Calculated properties

With hybrid DFT (HSE06), we obtain for the monoclinic Na3HoCl6(0 0 1) surface (space group P21/c) (10.1 Å film) a net spin moment of 0.4 μ_B/atom. With hybrid DFT (HSE06), we obtain for the tetragonal NpCu2Ge2(1 0 0) surface (space group I4/mmm) (4.0 Å film) a net spin moment of 0.8 μ_B/atom. Calculations on Y2Ni2Se (space group R-3m) with HISS yield a net spin moment of 0.1 μ_B/atom. With DFT (PBEsol), we obtain for the trigonal CoNiCu6(11-20) surface (space group P3m1) (5.0 Å film) a net spin moment of 0.3 μ_B/atom. Calculations on a (10-10) film of FeCo4Pt (about 10 Å thick) with hybrid DFT (HSE06) yield a net spin moment of 1.9 μ_B/atom. Calculations on the (001) surface of SbVO4 (space group P21/c) (7.7 Å film) with WC (remark: not the ground state) yield a net spin moment of 0.1 μ_B/atom. Calculations on the tetragonal Ir5CoAl4(1 1 0) surface (space group P4/mmm) (6.3 Å film) with HISS yield a net spin moment of 0.2 μ_B/atom. With BEEF-vdW, we obtain for Co2Pt4Ni3 (space group C2/m) a net spin moment of 0.8 μ_B/atom. Calculations on tetragonal FeZn3 (space group I4/mmm) with hybrid DFT (HSE06) yield a net spin moment of 0.6 μ_B/atom. Calculations on the Heusler GdAu2In(1 1 0) surface (4.9 Å film) with MS-PBEl yield a net spin moment of 1.8 μ_B/atom. Calculations on the monoclinic Sr2CeIrO6(0 1 0) surface (space group P21/c) (11.7 Å film) with DFT (PBEsol) yield a net spin moment of 0.1 μ_B/atom. With DFT (r2SCAN), we obtain for the monoclinic manganese gallium oxide(1 1 0) surface (space group C2/m) (5.7 Å film) (remark: not the ground state) a net spin moment of 0.7 μ_B/atom. Calculations on rhombohedral TiPt2Al4 (space group R-3m) with DFT (LDA) yield a net spin moment of 0.1 μ_B/atom. With mBEEF, we obtain for the orthorhombic WIrCo2(1 1 0) surface (space group Cmcm) (9.1 Å film) a net spin moment of 0.6 μ_B/atom. With optB88-vdW, we obtain for the tetragonal MoGaO4(1 1 0) surface (space group I41md) (4.6 Å film) a net spin moment of 0.1 μ_B/atom. With DFT (r2SCAN), we obtain for a (001) film of AgFeO2 (about 10 Å thick (on the ordered crystal's own axes), with Cu for the outermost Ag) a net spin moment of 1.1 μ_B/atom. With DFT (PBEsol), we obtain for a (010) film of Sc6SiSe5 (about 12 Å thick ({110} on the underlying cubic axes), with Fe for the outermost Sc) a net spin moment of 0.5 μ_B/atom. With vdW-DF, we obtain for monoclinic RhSeSO8 (space group Cm) a net spin moment of 0.1 μ_B/atom. With DFT (PBEsol), we obtain for tetragonal Ni4MnFe3 (space group I4/mmm) a net spin moment of 1.5 μ_B/atom. Calculations on the orthorhombic yttrium nickelate perovskite(1 0 0) surface (8.2 Å film) with DFT (r2SCAN) yield a net spin moment of 0.2 μ_B/atom. With DFT (PBEsol), we obtain for cubic Cr4AlTe8 (space group F-43m) a net spin moment of 0.8 μ_B/atom. Calculations on the tetragonal Ru2CoCuAl4(1 1 0) surface (space group P4mm) (4.2 Å film) with hybrid DFT (HSE06) (remark: doubtful) yield a net spin moment of 0.3 μ_B/atom. Calculations on the tetragonal Fe2Ge(1 1 0) surface (space group I4/mmm) (10.8 Å film) with HISS (remark: doubtful: the cells may be in different spin or electronic states, so their differences needn't come from the stated change) yield a net spin moment of 2.0 μ_B/atom. Calculations on tetragonal MoCo3Ni4 (space group I4/mmm) with hybrid DFT (HSE06) yield a net spin moment of 1.0 μ_B/atom.